the surface step HCl* + O* → OH* + Cl* over Al-terminated Al$_3$Ta(110) was studied in RPBE//rev-vdW-DF2 (remark: not checked against measurements), where its surface reaction energy ΔE, each adsorbate in its own cell equals -1.30 eV. the reaction Ir(Me-amd)* + H* → Ir* + HMe-amd* on Si-terminated IrSi(011) (axes b < a < c) (HMe-amd: N,N'-dimethylacetamidine, Me-amd: N,N'-dimethylacetamidinate) was studied in harmonic transition-state theory on optB88-vdW//rev-vdW-DF2 (remark: the same calculation in rev-vdW-DF2 missed its lab check on barriers; the saddle is only one stage's, and another may be higher; a lower minimum lies just before the saddle; DFT didn't follow the whole path), where its log10(k$_f$/s⁻¹) at 200 °C, per site at unit coverages equals 2.6, its log10(k$_f$/s⁻¹) at 300 °C, per site at unit coverages equals 4.4 and its log10(k$_f$/s⁻¹) at 400 °C, per site at unit coverages equals 5.6. the surface reaction CH$_3$C(CH$_3$)OH_ads → CH$_3$C(CH$_3$)O_ads + H_ads on single-crystal Rh(111) was studied in harmonic transition-state theory on rev-vdW-DF2 (remark: this method missed its lab check on barriers), where its log10 of the rate constant of the forward reaction in s⁻¹ at 200 °C equals 7.6, its log10 of the rate constant of the forward reaction in s⁻¹ at 300 °C equals 8.5, its log10 of the rate constant of the forward reaction in s⁻¹ at 400 °C equals 9.2 and its common logarithm of the rate constant of the back reaction in s⁻¹ per site, at 300 °C and unit coverages equals 5.0. Within rev-vdW-DF2, the reaction SiOCH(CH2N(CH3)2)(CH3)* → dmap* + Si* on Ni/Si-terminated NiSi(010) (axes b < a < c) (dmap: 1-dimethylamino-2-propoxide) (remark: this method missed its lab check) is found to have an intrinsic activation energy of the surface step, from the adsorbed reactant of 0.83 eV. titanium-doped ZrO$_2$ in the polar Pca2_1 phase, Ti on 6.25% of cation sites (clamped to the polar phase's (111) plane at +1% biaxial strain, in its own lowest orientation, one quasi-random Zr30Ti2O64 cell) was studied in HSE06 on r2SCAN+rVV10 geometries (remark: not checked against measurements), where its calculated E$_{gap}$ (counting any defect levels) equals 4.70 eV. the gas-phase dissociative electron attachment e⁻ + EtCHO → CH3CHCHO + H⁻ (parent molecule: propanal) was studied in r2SCAN-D4//ωB97X-D3(BJ) (remark: not checked against measurements), where its thermochemical onset at 0 K equals 2.85 eV. A vacant C site adjacent to a vacant Si site in 4H-SiC (4H polytype, charge 0, spin 1, on the hexagonal site of Si and the quasi-cubic site of C, about Cs symmetry) was studied in DD-PBE0 on HSE06 geometries (remark: the ground state is unsure), where its integrated spin density summed over all C sites equals 1.86 electrons and its integrated spin density summed over all Si sites equals 0.14 electrons. Ga substituting for one Si atom in the top layer of the Co/Si-terminated CoSi(100) surface was studied in rev-vdW-DF2 (remark: this method missed its lab check on pure metals; the clean slab may be magnetic), where its substitution energy of Ga for Si (Ga referenced to gas-phase GaH$_3$ minus 3/2 H$_2$, Si to solid Si) equals -1.18 eV. Within optB88-vdW//rev-vdW-DF2, the reaction dmpd* + O* → CH3C(CH2)CHC(CH2)CH2* + OH* on Ru(10-15) (dmpd: 2,4-dimethylpentadienyl) (remark: not checked against measurements) is found to have a surface reaction energy ΔE, each adsorbate in its own cell of 0.40 eV. An O atom (bonded to 2 In, 1 Ga and 1 Zn; 3.60 Å from the defect) at an O vacancy holding two H (charge +2; as one H on metal and a hydroxyl; the missing O was bonded to 2 In and 1 Ga; nearest metals Ga at 1.8 Å, In at 2.1 Å, In at 3.0 Å, Ga at 3.7 Å and Ga at 3.7 Å) in a-InGaZnO$_4$ was studied in r²SCAN (remark: such values missed their lab check; a learned potential made the glass), where its ¹⁷O C_Q equals 2.98 MHz and its asymmetry parameter η of the electric field gradient tensor equals 0.82. The reaction Hf(NMe2)4 → HfC8H24N4(H)* (in which the surface's O-H bond parts, with what it took from the surface in brackets; Hf(NMe2)4 = tetrakis(dimethylamido)hafnium) at a full inhibitor layer of aniline (bound by aniline + OH* → C6H6N* + H2O; 4.2 per nm²) on a-HfO$_2$ with a surface OH coverage of 6.7 per nm² (1.19 nm² cell, gas at 10 Pa) was studied in transition-state theory on HSE06-D3(BJ)//r2SCAN+rVV10 (remark: not checked against measurements; a product has no bond to the surface, and might desorb; one patch of a glass that a learned potential made; with estimated vibrations), where its log10(k$_{rev}$/s⁻¹) at 250 °C equals 4.1. gaseous Hf(C17H33N2Si2)(Me) (C17H33N2Si2 has SMILES CC(C)(C)[N-][Si](C)(C)c1cc[c-]([Si](C)(C)[N-]C(C)(C)C)c1) (from the crystal with space group P21/c, 4 formula units per primitive cell, hypothetical packing copied from the Zr analogue) was studied in rev-vdW-DF2, where its dipole moment magnitude equals 1.68 D, its mean r(Hf–N) equals 2.098 Å and its mean r(Hf–C) equals 2.418 Å. Within rev-vdW-DF2, NH$_3$* + Cl* → NH$_2$* + HCl* on the Si-terminated PtSi(011) surface (b < a < c) (remark: this method missed its lab check) is found to have an E$_a$ relative to separately adsorbed reactants of 1.36 eV. the Al(CH$_2$CHCH$_2$)(N(CH$_3$)$_2$)2 surface species on (110)-oriented, Al/Rh-terminated RhAl was studied in r2SCAN+rVV10//rev-vdW-DF2 (remark: the same calculation in rev-vdW-DF2 missed its lab check on binding energies), where its adsorption free energy in the harmonic approximation at 200 °C and 10 Pa equals -1.75 eV, its adsorption free energy in the harmonic approximation at 300 °C and 10 Pa equals -1.39 eV and its adsorption free energy in the harmonic approximation at 400 °C and 10 Pa equals -1.04 eV. A Ga atom (bonded to 4 O; 2.57 Å from the defect) at interstitial H (charge +1; as a hydroxyl; nearest metals Ga at 2.3 Å, Ga at 2.5 Å, Ga at 2.6 Å, In at 2.7 Å and In at 3.5 Å) in amorphous In-Ga-Zn oxide (In:Ga:Zn = 2:2:1) was studied in HSE06 on r2SCAN geometries (remark: such values missed their lab check; a learned potential made the glass; includes a lasting rearrangement of the glass), where its gallium-71 quadrupolar coupling C_Q equals 18.6 MHz. Within HSE06-D3(BJ)//r2SCAN+rVV10, the etch step (*Si)2SiCl2 + H2O(g) → (*Si)SiCl2(OH) + *SiH (H2O breaking the Si-Si back bond; once the site has reacted with 1 Cl2) on (100) silicon with a 2×1 dimer reconstruction and every dimer atom singly Cl-terminated (1.18 nm² cell) (remark: includes the strain of a crowded layer; its k-points omit Γ, so the gap may be too wide) is found to have a calculated gap between the highest occupied and lowest unoccupied levels of the thin slab before reaction, including surface states of 2.06 eV, a slab HOMO energy vs. vacuum before the reaction step of -6.50 eV, an E$_{LUMO}$ − E$_{vac}$ of the slab before reaction of -4.43 eV, a calculated gap between the highest occupied and lowest unoccupied levels of the thin slab at the TS, including surface states of 1.50 eV and a calculated HOMO–LUMO gap of the thin slab with the reaction products adsorbed, including surface states of 2.11 eV.